DFT results

Li3UO4 in I4/mmm, neutral U vacancy, 40-atom cell by PBEsol → average outward displacement of the defect's nearest neighbors 0.241 Å, maximum atomic displacement in the host lattice 0.370 Å
WSn₃S₄Se₄ in R3m, #160, neutral vacant sulfur site (Va_S) (next to 3 Sn), supercell of 48 atoms by r2SCAN → average outward displacement of the defect's nearest neighbors 0.129 Å, maximum atomic displacement in the host lattice 0.199 Å
ordered Ge₀.₁₈₇₅Si₀.₈₁₂₅ in C2, #5, neutral vacant germanium site (Va_Ge) (site 2 of 2), supercell of 48 atoms by r2SCAN → average outward displacement of the defect's nearest neighbors -0.294 Å, maximum atomic displacement in the host lattice 0.412 Å
sodium orthothioborate (Na₃BS₃) in C2/c, #15, neutral vacant sodium site (Va_Na) (site 1 of 2), supercell of 28 atoms by r2SCAN → average outward displacement of the defect's nearest neighbors -0.014 Å, maximum atomic displacement in the host lattice 0.260 Å
LaFeCoB₂ in I4̄m2, #119, neutral iron-on-cobalt antisite (Fe_Co), supercell of 25 atoms by r2SCAN → average outward displacement of the defect's nearest neighbors -0.014 Å, maximum atomic displacement in the host lattice 0.015 Å
ScCu4P2 in P42/mnm, neutral Sc vacancy, 28-atom cell by r2SCAN → average outward displacement of the defect's nearest neighbors 0.005 Å, maximum atomic displacement in the host lattice 0.087 Å
SrClBr in P4/nmm, #129, neutral vacant chlorine site (Va_Cl), supercell of 24 atoms by r2SCAN → average outward displacement of the defect's nearest neighbors -0.003 Å, maximum atomic displacement in the host lattice 0.077 Å
Y₅HfN₆ in C2/m, #12, neutral vacant yttrium site (Va_Y) (site 3 of 3), supercell of 36 atoms by r2SCAN → average outward displacement of the defect's nearest neighbors 0.155 Å, maximum atomic displacement in the host lattice 0.182 Å
NaBaTa₂O₆ in Cmmm, #65, neutral vacant tantalum site (Va_Ta), supercell of 30 atoms by r2SCAN → average outward displacement of the defect's nearest neighbors 0.157 Å, maximum atomic displacement in the host lattice 0.743 Å
ZrVMn₄ in F4̄3m, #216, neutral vanadium-on-zirconium antisite, supercell of 24 atoms by r2SCAN (remark: doubtful) → average outward displacement of the defect's nearest neighbors -0.047 Å, maximum atomic displacement in the host lattice 0.066 Å
LaZn₄ in Cmcm, #63, neutral vacant zinc site (Va_Zn) (site 3 of 3), supercell of 30 atoms by r2SCAN → average outward displacement of the defect's nearest neighbors -0.020 Å, maximum atomic displacement in the host lattice 0.134 Å
Ga₅Al₃As₂Sb₆ in Pm, #6, neutral antimony-on-gallium antisite (Sb_Ga) (site 5 of 5), supercell of 32 atoms by r2SCAN → average outward displacement of the defect's nearest neighbors 0.220 Å, maximum atomic displacement in the host lattice 0.297 Å
ZrRu₂Sn in P4/mmm, #123, neutral zirconium-on-ruthenium antisite (Zr_Ru), supercell of 32 atoms by r2SCAN → average outward displacement of the defect's nearest neighbors 0.075 Å, maximum atomic displacement in the host lattice 0.080 Å
Hf₃Co₄Si₄ in Immm, #71, neutral vacant hafnium site (Va_Hf) (6-fold site), supercell of 33 atoms by r2SCAN → average outward displacement of the defect's nearest neighbors -0.130 Å, maximum atomic displacement in the host lattice 0.181 Å
AgBeO4V in I-4, neutral beryllium-on-silver antisite, 35-atom simulation cell by r2SCAN → average outward displacement of the defect's nearest neighbors -0.515 Å, maximum atomic displacement in the host lattice 0.528 Å
Mg₃Zn₅S₇Se in P3m1, #156, neutral vacant zinc site (Va_Zn) (site 1 of 5), supercell of 48 atoms by r2SCAN → average outward displacement of the defect's nearest neighbors 0.043 Å, maximum atomic displacement in the host lattice 0.089 Å
PtBi2 in P-3m1, neutral Pt vacancy, 27-atom cell by PBEsol → average outward displacement of the defect's nearest neighbors 0.146 Å, maximum atomic displacement in the host lattice 0.175 Å
Hf2ZrTiSe8 in P3m1, neutral Se vacancy (site 8 of 8), 36-atom cell by r²SCAN+D3(BJ) → average outward displacement of the defect's nearest neighbors 0.288 Å, maximum atomic displacement in the host lattice 0.314 Å
Fe15Ni in Pm-3m, neutral Fe vacancy (site 1 of 4), 32-atom cell by r2SCAN → average outward displacement of the defect's nearest neighbors -0.126 Å, maximum atomic displacement in the host lattice 0.126 Å
Ru₂Cu₃Al₁₀ in P1̄, #2, neutral vacant aluminum site (Va_Al) (site 1 of 5), supercell of 30 atoms by r2SCAN → average outward displacement of the defect's nearest neighbors -0.036 Å, maximum atomic displacement in the host lattice 0.415 Å
Cs₃RbK₂Bi₂ in P3m1, #156, neutral vacant potassium site (Va_K) (3-fold site), supercell of 32 atoms by r2SCAN → average outward displacement of the defect's nearest neighbors 0.123 Å, maximum atomic displacement in the host lattice 0.521 Å
Hf6CN5 in P2/m, neutral C-on-N antisite (site 3 of 3), 24-atom cell by r2SCAN → average outward displacement of the defect's nearest neighbors -0.014 Å, maximum atomic displacement in the host lattice 0.018 Å
Zr₆IrSb₂ in P31m, #157, neutral zirconium-on-antimony antisite (Zr_Sb), supercell of 27 atoms by r2SCAN → average outward displacement of the defect's nearest neighbors 0.051 Å, maximum atomic displacement in the host lattice 0.165 Å
K₃BiO₄ in P1̄, #2, neutral vacant oxygen site (Va_O) (site 1 of 4), supercell of 32 atoms by HSE06 → average outward displacement of the defect's nearest neighbors -0.126 Å, maximum atomic displacement in the host lattice 0.697 Å